Calculated properties

According to r²SCAN with semicore states, a Zn atom (bonded to 5 O at 1.91 to 2.46 Å) in amorphous In-Ga-Zn oxide (In:Ga:Zn = 1:1:4) (defect-free, quenched sample 6) (remark: such values missed their lab check; a learned potential made the glass) has a quadrupole coupling C_Q of ⁶⁷Zn of 21.7 MHz.

According to LAK on r²SCAN geometries, a Zn atom (bonded to 4 O; 3.24 Å from the defect) at an O vacancy holding one H (charge -1; as H on metal; the missing O was bonded to 4 Zn; nearest metals Zn at 1.7 Å, Zn at 2.0 Å, Zn at 2.3 Å, Zn at 2.7 Å and Zn at 3.3 Å) in amorphous gallium zinc oxide with an atomic Ga:Zn ratio of 1:2 (remark: such values missed their lab check; a learned potential made the glass; it may ionize in a larger cell; metals trap two of the electrons, and in HSE06 such forms are almost never as stable as charge +1; includes a lasting rearrangement of the glass) has a quadrupole coupling C_Q of ⁶⁷Zn of 29.0 MHz.

According to r2SCAN meta-GGA, a Zn atom (bonded to 4 O; 2.96 Å from the defect) at an O vacancy (charge +2; the missing O was bonded to 4 Zn; nearest metals Zn at 2.4 Å, Zn at 2.8 Å, Zn at 3.0 Å, Zn at 3.1 Å and Ga at 3.6 Å) in amorphous In-Ga-Zn oxide (In:Ga:Zn = 1:3:6) (remark: such values missed their lab check; a learned potential made the glass; includes a lasting rearrangement of the glass) has a quadrupole coupling C_Q of ⁶⁷Zn of -22.9 MHz and a field-gradient asymmetry η of 0.76.

At the HSE06 on r²SCAN geometries level, a Zn atom (bonded to 4 O; 3.87 Å from the defect) at an O vacancy (charge 0; the missing O was bonded to 2 Ga and 1 Zn; nearest metals Ga at 1.5 Å, Ga at 1.6 Å, Zn at 1.6 Å, Zn at 3.7 Å and Ga at 3.8 Å) in amorphous gallium zinc oxide with an atomic Ga:Zn ratio of 2:1 (remark: such values missed their lab check; a learned potential made the glass; the sign means little, as η is near 1) shows a quadrupole coupling C_Q of ⁶⁷Zn of -21.5 MHz.

At the r²SCAN with semicore states level, a Zn atom (bonded to 4 O at 1.90 to 2.00 Å) in amorphous In-Ga-Zn oxide (In:Ga:Zn = 5:1:6) (defect-free, quenched sample 6) (remark: such values missed their lab check; a learned potential made the glass) shows a quadrupole coupling C_Q of ⁶⁷Zn of -13.7 MHz.

At the HSE06 on r²SCAN geometries level, a Zn atom (bonded to 4 O; 3.67 Å from the defect) at an O vacancy (charge +2; the missing O was bonded to 1 In, 1 Ga and 2 Zn; nearest metals Ga at 2.1 Å, Zn at 2.4 Å, In at 2.6 Å, Zn at 2.8 Å and In at 3.1 Å) in amorphous oxide with a metal composition of In:Ga:Zn = 2:1:2 (remark: such values missed their lab check; a learned potential made the glass; includes a lasting rearrangement of the glass) shows a quadrupole coupling C_Q of ⁶⁷Zn of 24.2 MHz.

According to HSE06 on r²SCAN geometries, a Zn atom (bonded to 4 O; 2.74 Å from the defect) at an O vacancy (charge 0; the missing O was bonded to 2 In and 2 Zn; nearest metals Zn at 1.7 Å, In at 2.1 Å, In at 2.1 Å, Zn at 2.7 Å and Zn at 3.3 Å) in amorphous In-Zn oxide (In:Zn = 1:2) (remark: such values missed their lab check; a learned potential made the glass; it may ionize in a larger cell) has a quadrupole coupling C_Q of ⁶⁷Zn of 26.6 MHz.

According to HSE06 on r²SCAN geometries, a Zn atom (bonded to 4 O; 3.89 Å from the defect) at an O vacancy holding one H (charge -1; as H on metal; the missing O was bonded to 3 In; nearest metals In at 1.9 Å, In at 2.0 Å, In at 2.7 Å, Zn at 3.0 Å and Zn at 3.1 Å) in amorphous indium zinc oxide with an atomic In:Zn ratio of 2:1 (remark: such values missed their lab check; a learned potential made the glass; it may ionize in a larger cell; metals trap two of the electrons, and in HSE06 such forms are almost never as stable as charge +1) has a quadrupole coupling C_Q of ⁶⁷Zn of -31.1 MHz.

According to r2SCAN meta-GGA, a Zn atom (bonded to 4 O; 3.93 Å from the defect) at an O vacancy (charge 0; the missing O was bonded to 2 Ga and 1 Zn; nearest metals Ga at 1.5 Å, Ga at 1.6 Å, Zn at 2.2 Å, Zn at 3.6 Å and Zn at 3.6 Å) in amorphous oxide with a metal composition of In:Ga:Zn = 1:4:1 (remark: such values missed their lab check; a learned potential made the glass; the sign means little, as η is near 1) has a quadrupole coupling C_Q of ⁶⁷Zn of -15.1 MHz and a field-gradient asymmetry η of 0.97.

At the r²SCAN with semicore states level, a Zn atom (bonded to 4 O at 1.85 to 2.11 Å) in amorphous oxide with a metal composition of In:Ga:Zn = 2:3:1 (defect-free, melt-quenched sample 6) (remark: such values missed their lab check; a learned potential made the glass) shows a quadrupole coupling C_Q of ⁶⁷Zn of 32.5 MHz.

At the LAK on r²SCAN geometries level, a Zn atom (bonded to 4 O; 3.71 Å from the defect) at interstitial H (charge +1; as a hydroxyl; nearest metals Zn at 2.2 Å, Zn at 2.4 Å, Zn at 2.5 Å, Zn at 2.6 Å and Zn at 3.0 Å) in amorphous indium zinc oxide with an atomic In:Zn ratio of 1:5 (remark: such values missed their lab check; a learned potential made the glass; includes a lasting rearrangement of the glass) shows a quadrupole coupling C_Q of ⁶⁷Zn of 8.3 MHz.

According to LAK on r²SCAN geometries, a Zn atom (bonded to 4 O at 1.90 to 2.00 Å) in amorphous gallium zinc oxide with an atomic Ga:Zn ratio of 1:5 (defect-free, melt-quenched sample 7) (remark: such values missed their lab check; a learned potential made the glass) has a quadrupole coupling C_Q of ⁶⁷Zn of -11.7 MHz.

According to HSE06 on r²SCAN geometries, a Zn atom (bonded to 4 O and 1 H; to 5 O without the defect; 1.77 Å from the defect) at interstitial H (charge -1; as H on metal; nearest metals Zn at 1.8 Å, Zn at 1.8 Å, Zn at 2.5 Å, Zn at 2.7 Å and In at 3.0 Å) in amorphous oxide with a metal composition of In:Ga:Zn = 1:1:2 (remark: such values missed their lab check; a learned potential made the glass; usually not the lowest form at this charge) has a quadrupole coupling C_Q of ⁶⁷Zn of 17.8 MHz.

According to LAK on r²SCAN geometries, a Zn atom (bonded to 4 O; 2.69 Å from the defect) at interstitial H (charge +1; as a hydroxyl; nearest metals Zn at 2.3 Å, Ga at 2.3 Å, Zn at 2.4 Å, Ga at 2.6 Å and Ga at 2.6 Å) in amorphous gallium zinc oxide with an atomic Ga:Zn ratio of 1:1 (remark: such values missed their lab check; a learned potential made the glass; the sign means little, as η is near 1) has a quadrupole coupling C_Q of ⁶⁷Zn of 29.2 MHz.

According to LAK on r²SCAN geometries, a Zn atom (bonded to 4 O; 3.88 Å from the defect) at an O vacancy with one H 3.0 Å away (charge -1; as H on metal; the missing O was bonded to 1 In and 3 Zn; the metals nearest to the vacant site are Zn at 1.4 Å, Zn at 1.5 Å, In at 2.1 Å, Zn at 2.5 Å and Zn at 3.2 Å) in amorphous In-Zn oxide (In:Zn = 1:3) (remark: such values missed their lab check; a learned potential made the glass; it may ionize in a larger cell; metals trap two of the electrons, and in HSE06 such forms are almost never as stable as charge +1) has a quadrupole coupling C_Q of ⁶⁷Zn of 21.3 MHz.

According to LAK on r²SCAN geometries, a Zn atom (bonded to 4 O at 1.86 to 2.05 Å) in amorphous oxide with a metal composition of In:Ga:Zn = 2:1:3 (defect-free, melt-quenched sample 4) (remark: such values missed their lab check; a learned potential made the glass) has a quadrupole coupling C_Q of ⁶⁷Zn of 26.8 MHz.

According to HSE06 on r²SCAN geometries, a Zn atom (bonded to 4 O; 3.00 Å from the defect) at an O vacancy with one H 2.2 Å away (charge -1; as H on metal; the missing O was bonded to 1 In and 2 Ga; the metals nearest to the vacant site are Ga at 1.0 Å, Ga at 1.8 Å, In at 2.7 Å, In at 3.0 Å and Zn at 3.4 Å) in amorphous oxide with a metal composition of In:Ga:Zn = 2:1:1 (remark: such values missed their lab check; a learned potential made the glass; metals trap two of the electrons, and in HSE06 such forms are almost never as stable as charge +1) has a quadrupole coupling C_Q of ⁶⁷Zn of -14.1 MHz.